Computed values

trigonal SrLa2Mn3O9 (strontium lanthanum manganese oxide) (P-3c1) | DFT-HSE06 | theoretical single-spin-channel band gap: 4.64 eV
Ag2Mo2O5(SeO3)2 (C2/c) | DFT-r2SCAN | NN Se–O separation: 1.69 Å | NN Mo–O separation: 1.71 Å | NN Ag–O separation: 2.38 Å